First-principles data

Calculations on the reaction Si-H* + Si2Cl6 → Si-Si(SiCl3)Cl2* + HCl (ligand exchange on a hydrogen-ended surface; SiCl3 = trichlorosilyl) on Si(100)-(2×1):H, one H per surface dimer atom (surface cell area 1.18 nm²) with transition-state theory on RPBE//r2SCAN+rVV10 (remark: not checked against measurements) yield a log10(rate/s⁻¹) per free site from the gas at 1 Torr, 100 °C of -36.1, a log10(rate/s⁻¹) per free site from the gas at 1 Torr, 200 °C of -28.3, a log10(rate/s⁻¹) per free site from the gas at 1 Torr, 300 °C of -23.2 and a log10(rate/s⁻¹) per free site from the gas at 1 Torr, 400 °C of -19.6. Calculations on the reaction SiH4(g) + H* → SiH3* + H2(g) (exchange with a surface group; the molecule's Si atom gives one of its own H atoms to the leaving group, and takes the surface's) at a surface Ge atom on H-covered Ge(111) (1.25 nm² cell) with transition-state theory on r2SCAN+rVV10 (remark: not checked against measurements) yield a log10(rate/s⁻¹) per free site from the gas at 1 Torr, 300 °C of -14.0, a log10(rate/s⁻¹) per free site from the gas at 1 Torr, 400 °C of -11.0 and a log10(rate/s⁻¹) per free site from the gas at 1 Torr, 500 °C of -8.8.